Simulation summary

DFT (LDA) run on ILi2O6Y [R-3] (remark: doubtful) finished: orientationally averaged effective hole mass (harmonic average) = 2.773 m₀